formula & space group & theory & result \\
\hline
Al4Ta3NbO16 & Immm & r²SCAN & mean separation ⟨d⟩ between tantalum and its 6 closest neighbors 1.982 Å \\
TaLiO3 & C2/m & GGA-PBE & mean separation ⟨d⟩ between tantalum and its 6 closest neighbors 2.005 Å \\
Ta2Y3La3O14 & Pm & r²SCAN & mean separation ⟨d⟩ between tantalum and its 6 closest neighbors 1.989 Å \\
Ta3AsP2 & Cm & GGA-PBEsol & mean separation ⟨d⟩ between tantalum and its 6 closest neighbors 2.547 Å \\
ZrTaNb4N6 & Cm & r²SCAN & mean separation ⟨d⟩ between tantalum and its 6 closest neighbors 2.245 Å; mean separation ⟨d⟩ between zirconium and its 6 closest neighbors 2.262 Å \\
NbTa2Ti3C6 & P2/m & r²SCAN & mean separation ⟨d⟩ between tantalum and its 6 closest neighbors 2.209 Å; mean separation ⟨d⟩ between niobium and its 6 closest neighbors 2.224 Å \\
VTiTa2O8 & Cm & DFT-LDA & mean separation ⟨d⟩ between tantalum and its 6 closest neighbors 1.987 Å \\